## aqueous cleavage of the P-O bond of PO(OH)2-OSi(OH)3 (a cluster model of phosphosilicate glass) by F⁻, 1 M etchant, 3 more waters treated explicitly, associative channel
LC-ωPBE-D3(BJ)/SMD//B3LYP-D4 results
remark: this method missed its lab check; the change with temperature is unreliable
log10 of the Eyring rate per bond in s⁻¹ (80 °C, 1 mol/L of etchant): -4.4

## the aqueous cleavage of the Si-Cl bond of SiCl3-Cl by OH⁻, 3 further explicit waters, etchant at 1 mol/L, associative path
PBE0-D3(BJ)/SMD//B3LYP-D4 results
remark: this method missed its lab check; the change with temperature is unreliable
log10 of the Eyring rate per bond in s⁻¹ (80 °C, 1 mol/L of etchant): 3.1

## water-induced Al–O bond scission in aqueous Al(OH)<sub>2</sub>(H<sub>2</sub>O)-OAl(OH)<sub>2</sub>(H<sub>2</sub>O) (a molecular model of Al<sub>2</sub>O<sub>3</sub>), 3 extra explicit H2O, pure water, hydrolysis reaction
PBE0-D3(BJ)/SMD//B3LYP-D4 results
remark: this method missed its lab check; the change with temperature is unreliable; the metal has fewer neighbors than in many solids, so may react far more easily than its film; the metal may hold too few waters; ωB97M-V's barriers on metals are below measured ones; forms with a further bridge, which can be much lower, were left out
log10 of the Eyring rate per bond in s⁻¹ (80 °C, in pure water): 8.3
log10 of the Eyring rate per bond in s⁻¹ (160 °C, in pure water): 7.4

## Sn–O bond cleavage in Sn(OH)<sub>3</sub>-OSn(OH)<sub>3</sub> (a cluster model of SnO<sub>2</sub>) by F⁻ in aqueous solution, 6 additional explicit H₂O, etchant at 1 mol L⁻¹, path starting with binding of the new group at the metal center
ωB97M-V/C-PCM//B3LYP-D4 results
remark: this method missed its lab check; the change with temperature is unreliable; rough, as its top isn't a saddle; a lower path may exist; the metal has fewer neighbors than in many solids, so may react far more easily than its film; the metal may hold too few waters; ωB97M-V's barriers on metals are below measured ones; forms with a further bridge, which can be much lower, were left out
log10 of the Eyring rate per bond in s⁻¹ (80 °C, 1 mol/L of etchant): -0.8

## OH⁻-induced Ge–Ge cleavage of Ge(GeH<sub>3</sub>)(OH)<sub>2</sub>-GeH<sub>3</sub> in water (cluster model for Ge), 1 M etchant, 3 more waters treated explicitly, associative channel
LC-ωPBE-D3(BJ)/SMD//B3LYP-D4 results
remark: this method missed its lab check; the change with temperature is unreliable; ωB97M-V's barriers for Ge and SiGe are far above those from measured etch rates
log10 of the Eyring rate per bond in s⁻¹ (80 °C, 1 mol/L of etchant): -1.7

## aqueous-phase scission of the silicon–germanium bond in SiHF<sub>2</sub>-GeH<sub>3</sub> (a molecular model for SiGe) by the OH⁻ ion, 1 M etchant, 3 more waters treated explicitly, associative channel
LC-ωPBE-D3(BJ)/SMD//B3LYP-D4 results
remark: this method missed its lab check; the change with temperature is unreliable; rough, as its top isn't a saddle; ωB97M-V's barriers for Ge and SiGe are far above those from measured etch rates
log10 of the Eyring rate per bond in s⁻¹ (80 °C, 1 mol/L of etchant): 5.2

## reaction in which H<sub>2</sub>O<sub>2</sub> in water oxidizes the gallium–antimony bond of the GaSb model cluster GaCl<sub>2</sub>(H<sub>2</sub>O)-SbH<sub>2</sub>, 3 more waters included explicitly, 1 mol dm⁻³ etchant, oxidation proceeds stepwise
PBE0-D3(BJ)/SMD//B3LYP-D4 results
remark: this method missed its lab check; the change with temperature is unreliable; B3LYP-D4 and ωB97M-V disagree, so the saddle may be misplaced; the metal has fewer neighbors than in many solids, so may react far more easily than its film; the metal may hold too few waters; ωB97M-V's barriers on metals are below measured ones
log10 of the Eyring rate per bond in s⁻¹ (80 °C, 1 mol/L of etchant): -0.7

## oxidation of SiF<sub>3</sub>–GeH<sub>3</sub> (SiGe model cluster) at the Si–Ge bond by CH3COOOH(aq), 3 more waters included explicitly, 1 mol dm⁻³ etchant, oxidation proceeds stepwise
r2SCAN-D4/SMD//B3LYP-D4 results
remark: this method missed its lab check; the change with temperature is unreliable; ωB97M-V's barriers for Ge and SiGe are far above those from measured etch rates
log10 of the Eyring rate per bond in s⁻¹ (80 °C, 1 mol/L of etchant): 7.4